* Co2Rh2Ir3 [C2/m, No. 12], 193Ir Mössbauer spectrum: r²SCAN site-averaged isomer shift δIS (rel. to Ir metal) 0.68 mm/s
* C18H14O2S2 [P-1, No. 2]: r2SCAN+rVV10 NN C–H separation 1.08 Å, NN C–O separation 1.23 Å, closest C–C contact distance 1.36 Å, NN C–S separation 1.72 Å
* rutile molybdenum dioxide: r2SCAN+U average Bader volume of Mo 10.7 Å3, average Bader volume of O 12.0 Å3
* CrRh3S4 [P-43m, No. 215]: r²SCAN (remark: elastically unstable) elastic constant C11 118 GPa, elastic constant C12 40.6 GPa, elastic constant C44 -2.6 GPa
* double perovskite barium zinc tungstate: GW (G₀W₀@r2SCAN) calculated VBM–CBM gap 4.81 eV
* Cu4CoS4 [I-42m]: r²SCAN volume 16.4 Å³ per atom
* NiTiTeO6 [P-31c]: r2SCAN+U calculated VBM–CBM gap 2.81 eV
* La2CoPtC [P4/mmm]: r²SCAN average Bader volume of La 21.0 Å3, average Bader volume of Co 16.5 Å3, average Bader volume of Pt 30.4 Å3, average Bader volume of C 13.3 Å3
* YSc12Zr5 [C2/m, No. 12]: r²SCAN number of electrons outside the atoms per formula unit 0.15
* C12H10ClFN2O2 [P-1, No. 2]: r2SCAN+rVV10 elastic constant C24 -0.1 GPa, elastic constant C25 1.3 GPa, elastic constant C26 1.3 GPa, elastic constant C34 -7.9 GPa, elastic constant C35 2.8 GPa, elastic constant C36 2.1 GPa
* C16H8Br2O4 [C2/c, No. 15]: r2SCAN+rVV10 main component Vzz of the EFG tensor at Br 77.9 ×10²¹ V/m², asymmetry parameter of the electric field gradient at Br 0.07, size of the Br NMR quadrupolar coupling CQ 582 MHz, highest-frequency Br NQR line 291 MHz
* CaMg4 [Immm, No. 71]: r²SCAN imaginary dielectric function ε2 (interband only) at 0.5 eV 68, imaginary dielectric function ε2 (interband only) at 0.75 eV 78, imaginary dielectric function ε2 (interband only) at 1 eV 34, imaginary dielectric function ε2 (interband only) at 1.25 eV 25, imaginary dielectric function ε2 (interband only) at 1.5 eV 20, imaginary dielectric function ε2 (interband only) at 2 eV 13
* TmAuIn [P-62m, No. 189]: r²SCAN volume 22.0 Å³ per atom
* C12H30Cl2N2NiO6 [P-1]: r2SCAN+rVV10 shifted to the HSE06 gap energy at which direct absorption first reaches 1 per micrometre 6.55 eV, calculated optical absorption onset relative to Eg 1.32 eV, energy at which direct absorption first reaches 10 per micrometre 6.78 eV, optical absorption coefficient for vertical transitions at a wavelength of 589 nm 0.00 per μm, ideal solar cell efficiency for a 0.5 μm thick absorber with direct absorption only 0.0 %
* Rb4OIBr [Cmcm]: r2SCAN+rVV10 Rb 4p orbital occupancy per atom 6.0, normalized first moment of the occupied Rb 4p projected density of states about the VBM -11.89 eV, O 2p orbital occupancy per atom 5.4, normalized first moment of the occupied O 2p projected density of states about the VBM -0.58 eV, I 5p orbital occupancy per atom 5.7, normalized first moment of the occupied I 5p projected density of states about the VBM -3.83 eV
* K2Zn4Mn2Si4O15 [Imm2, No. 44]: r2SCAN+U average Bader volume of K 19.7 Å3, average Bader volume of Zn 11.2 Å3, average Bader volume of Mn 11.5 Å3, average Bader volume of Si 2.9 Å3, average Bader volume of O 16.6 Å3
* Y2NiSn2 [C2/m]: r²SCAN volume 23.2 Å³ per atom
* Cs8Au3Br4F [R-3m]: r2SCAN+rVV10 energy above the convex hull 97 meV/atom, atomisation energy per atom 2.95 eV/atom, ρ 4.74 g cm⁻³, ΔHf (incl. SOC) -1.393 eV/atom
* Hf4C3S [R-3m, No. 166]: r²SCAN imaginary dielectric function ε2 (interband only) at 0.5 eV 60, imaginary dielectric function ε2 (interband only) at 0.75 eV 32, imaginary dielectric function ε2 (interband only) at 1 eV 23, imaginary dielectric function ε2 (interband only) at 1.25 eV 21, imaginary dielectric function ε2 (interband only) at 1.5 eV 17, imaginary dielectric function ε2 (interband only) at 2 eV 9.6
* CsAgCaCl4 [P21/m, No. 11]: r2SCAN+rVV10 shifted to the HSE06 gap energy at which direct absorption first reaches 1 per micrometre 5.18 eV, calculated optical absorption onset relative to Eg 0.22 eV, energy at which direct absorption first reaches 10 per micrometre 6.21 eV, optical absorption coefficient for vertical transitions at a wavelength of 589 nm 0.00 per μm, ideal solar cell efficiency for a 0.5 μm thick absorber with direct absorption only 0.0 %
* Sc4Pd3Ga [R-3m, No. 166]: r²SCAN bulk modulus K 112 GPa
* C26H30N4O9 [C2, No. 5]: HSE06 calculated minimum direct energy gap 3.70 eV, bandgap calculated with spin–orbit coupling (SOC) 3.70 eV
* BaBiGaO4 [P21/m, No. 11]: r²SCAN m*h (2° off [10−1]) 7.0 m0, effective hole mass parallel to b 9.6 m0, m*h (12° off [101]) 24 m0
* Hf3CS3 [P21/m, No. 11]: r²SCAN formation energy from the elements -1.61 eV/atom
* In2NpBr4F2 [C2/m]: r2SCAN+rVV10 effective electron mass in the b direction 6.9 m0, me* along [10−1] 28 m0
* CaSn2Bi [P4/mmm, No. 123]: r2SCAN+rVV10 imaginary dielectric function ε2 (interband only) at 0.5 eV 83, imaginary dielectric function ε2 (interband only) at 0.75 eV 70, imaginary dielectric function ε2 (interband only) at 1 eV 59, imaginary dielectric function ε2 (interband only) at 1.25 eV 41, imaginary dielectric function ε2 (interband only) at 1.5 eV 29, imaginary dielectric function ε2 (interband only) at 2 eV 18
* Sc8Ni2Rh [C2/m, No. 12]: r²SCAN bulk modulus K 83 GPa
* SrZr(AsO4)2 [P-3m1, No. 164]: r2SCAN shifted to the HSE06 gap real part of the refractive index at 589 nm with the electric field perpendicular to c 1.75, refractive index for 589 nm light polarised parallel to the c-axis 1.80
* Li8Be5(BO3)6 [P-1, No. 2]: r²SCAN formation energy from the elements -2.65 eV/atom
* TiNbCP [P-6m2, No. 187]: r²SCAN Re(ε) at 633 nm 3.1, imaginary dielectric function ε2(633 nm) 23
* CaIr4Si2 [P42/mnm, No. 136]: r²SCAN CIELAB lightness L* 76, a* coordinate in CIELAB color space 2, b* -3, colour coordinate C* (CIELAB) 4
* TlMnInI4 [P21/m, No. 11]: r2SCAN+U+rVV10 main component Vzz of the EFG tensor at In -1.95 ×10²¹ V/m², asymmetry parameter of the electric field gradient at In 0.53, size of the In NMR quadrupolar coupling CQ 36.4 MHz, highest-frequency In NQR line 5.93 MHz